Simulation summary

We ran r2SCAN-D4//ωB97X-D3(BJ) on H atom loss from gaseous SnH₂(thf) upon electron attachment to leave SnH(thf)⁻ as weakly associated fragments (thf: tetrahydrofuran) (remark: not checked against measurements) and found that its 0 K thermochemical threshold energy is 1.69 eV. We ran r2SCAN+rVV10 on one Rh atom on free-standing graphene with a V1 defect (single C vacancy) (at the relaxed adatom position) and found that its net atomic charge of Rh from Bader analysis is 0.44 e, its local magnetic moment on the Rh atom from Hirshfeld partitioning is 0.32 Bohr magnetons, its M_tot is 1 Bohr magnetons and its minimum Rh–C distance is 1.88 Å. We ran ωB97M-V//ωB97X-D3(BJ) on gaseous Bi(SH)3 (name: tris(sulfanyl)bismuth) (remark: not checked against measurements) and found that its vertical ionization potential is 9.15 eV, its adiabatic ionisation energy is 8.57 eV, its vertical electron affinity is 0.67 eV, its EA_adiab is 1.51 eV and its first VDE of the corresponding monoanion is 3.00 eV. We ran r2SCAN on Pb_Ru at the unstable stacking fault along the 1/3[1̄21̄0] slip path on (101̄0) in Ru in P6₃/mmc, No. 194 (remark: not checked against measurements) and found that its E_seg at the site nearest the fault plane, negative for binding is -0.951 eV.